Computed values

[HSE06 + Boltzmann transport with a constant relaxation time] gamma-MoC (space group P-6m2), r2SCAN structure (remark: the same calculation in r2SCAN missed its lab check on Hall coefficients for a constant mean free path): ordinary Hall coefficient R_0 at 295 K in a weak field parallel to a (negative for electron-like carriers) = 7.04 ×10⁻¹⁰ m³/C, ordinary part of the weak-field Hall coefficient at 295 K for H//c (R_H < 0 if electron-like) = 10.4 ×10⁻¹⁰ m³/C, orientationally averaged weak-field ordinary Hall coefficient at 295 K = 8.16 ×10⁻¹⁰ m³/C
[r²SCAN + Boltzmann transport with a constant mean free path] trigonal Hg3NbF6 (space group P-31m), r2SCAN-relaxed structure (remark: this method missed its lab check; without dispersion, so weakly bound layers or chains may lie too far apart; the mean Hall coefficient's sign depends on the scattering that is assumed; may not be converged; so anisotropic that a polycrystal's value can lie far from the mean; numerically unsure, as it hardly conducts in one direction): ordinary Hall coefficient R_0 at 295 K in a weak field parallel to a (negative for electron-like carriers) = -2.49 ×10⁻¹⁰ m³/C, ordinary part of the weak-field Hall coefficient at 295 K for H//c (R_H < 0 if electron-like) = -2.15 ×10⁻¹⁰ m³/C, orientationally averaged weak-field ordinary Hall coefficient at 295 K = -2.37 ×10⁻¹⁰ m³/C
[PBEsol + Boltzmann transport with a constant relaxation time] tetragonal LaRhIn5 (space group P4/mmm), r2SCAN-relaxed structure (remark: the same calculation in r2SCAN missed its lab check on Hall coefficients for a constant mean free path): ordinary Hall coefficient R_0 at 295 K in a weak field parallel to a (negative for electron-like carriers) = 0.854 ×10⁻¹⁰ m³/C, ordinary part of the weak-field Hall coefficient at 295 K for H//c (R_H < 0 if electron-like) = -3.70 ×10⁻¹⁰ m³/C, orientationally averaged weak-field ordinary Hall coefficient at 295 K = -0.664 ×10⁻¹⁰ m³/C
[HSE06 + Boltzmann transport with a constant mean free path] cubic YMgCu4 (space group F-43m), r2SCAN-relaxed structure (remark: the same calculation in r2SCAN missed its lab check): initial slope dρ_H/dB of the ordinary Hall resistivity at 295 K (negative if electron-like) = -1.24 ×10⁻¹⁰ m³/C